Calculated properties

According to r2SCAN, one added water molecule (whole or as two hydroxyls) in amorphous InGaZnO4 (charge 0, as two hydroxyls, with O bonded to In at 2.15 Å, In at 2.25 Å, Ga at 2.27 Å, and O bonded to Zn at 2.05 Å, Zn at 2.12 Å, In at 2.38 Å) (remark: a learned potential made the glass) has a highest harmonic wavenumber of the defect's atoms, with the host held of 3599 cm-1 and a mean Bader charge of that O of -1.29 e.